Calculated properties

bare Ru(0001) slab, reaction Ru(EtCp)2 → C14H17Ru* + H* (by C-H scission; Ru(EtCp)2 = bis(ethylcyclopentadienyl)ruthenium) at a full inhibitor layer of butyltrihydroxysilane (bound by Si(nBu)(OH)3 → SiC4H11O3* + ½ H2; 5.1 per nm²), surface cell area 1.57 nm²; rev-vdW-DF2//r²SCAN+rVV10 (remark: not checked against measurements; from a constrained structure, not a true saddle); transition-state level, with the zero of energy at the separated reactants: 4.71 eV; activation energy from the adsorbed state: 5.31 eV; shift of the transition-state energy by the inhibitor, inhibited less uninhibited surface, each at its best site: 6.54 eV
bare W(110) slab, reaction MoO2(acac)2 → C10H13MoO6* + H* (by C-H scission; MoO2(acac)2 = bis(acetylacetonato)dioxomolybdenum) at a full inhibitor layer of (dimethylamino)trimethylsilane (bound by SiMe3(NMe2) → SiC5H14N* + ½ H2; 2.0 per nm²), surface cell area 1.48 nm²; r²SCAN+rVV10 (remark: not checked against measurements); transition-state level, with the zero of energy at the separated reactants: 0.14 eV; activation energy from the adsorbed state: 2.79 eV; shift of the transition-state energy by the inhibitor, inhibited less uninhibited surface, each at its best site: 6.44 eV; ΔE_rxn (separated reactants → adsorbed products): -0.67 eV
a-HfO2 with a surface OH coverage of 6.7 per nm², reaction O-H* + Hf(NMe2)4 → O-Hf(NMe2)3* + HNMe2 (Hf(NMe2)4 = tetrakis(dimethylamido)hafnium) at a full inhibitor layer of benzoic acid (bound by PhCOOH + OH* → C7H5O2* + H2O; 5.0 per nm²), less one molecule per cell,, surface cell area 1.19 nm²; r²SCAN+rVV10 (remark: not checked against measurements; a higher saddle may lie on the way; a surface atom is drawn up, over an unknown barrier; an unconfirmed saddle; one patch of a glass that a learned potential made; the inhibitors move aside, over an unknown barrier); transition-state level, with the zero of energy at the separated reactants: 1.85 eV; activation energy from the adsorbed state: 2.60 eV; shift of the transition-state energy by the inhibitor, inhibited less uninhibited surface, each at its best site: 3.90 eV
bare Cu(111) slab, reaction [C4H11O3Si]H* + Ru(EtCp)2 → [C4H11O3Si]Ru(EtCp)* + EtCpH (Ru(EtCp)2 = bis(ethylcyclopentadienyl)ruthenium) at a full inhibitor layer of butyltrihydroxysilane (bound by Si(nBu)(OH)3 → SiC4H11O3* + ½ H2; 5.4 per nm²), surface cell area 1.48 nm²; optB88-vdW//r²SCAN+rVV10 (remark: not checked against measurements; from a constrained structure, not a true saddle; the reference layer relaxed to a lower form); transition-state level, with the zero of energy at the separated reactants: 6.10 eV; activation energy from the adsorbed state: 6.80 eV
bare TiN(100) surface, reaction [C6H6N]* + CCTBA → [C6H6N]Co2(CO)5(C6H10)* + CO (CCTBA = dicobalt hexacarbonyl tert-butylacetylene) at a full inhibitor layer of aniline (bound by aniline → C6H6N* + ½ H2; 4.5 per nm²), less one molecule per cell,, surface cell area 1.78 nm²; optB88-vdW//r²SCAN+rVV10 (remark: not checked against measurements; from a constrained structure, not a true saddle); transition-state level, with the zero of energy at the separated reactants: 1.68 eV; activation energy from the adsorbed state: 2.76 eV